{"formula": "Mg3FeO4", "sg": "C2/m", "xc": "mBJ", "calculated excess of the least direct gap over the band gap in mBJ [eV]": 0.00}
{"formula": "GdScO2", "sg": "R-3m", "xc": "mBJ", "calculated excess of the least direct gap over the band gap in mBJ [eV]": 0.09}